Calculated properties

| Crystal | Space group | System | Method | Lattice constant a [Å] | Lattice constant b [Å] | Lattice constant c [Å] | Mean distance from the doped site to its 3 nearest neighbours [Å] | Change in volume per atom [%] |
|---|---|---|---|---|---|---|---|---|
| tantala | Cmmm, orthorhombic | substitutional nitrogen impurity at the oxygen site (site 2 of 3), doped with 3.33% nitrogen | DFT-PBE | 3.878 | 13.14 | 3.889 | 2.090 | 0.404 |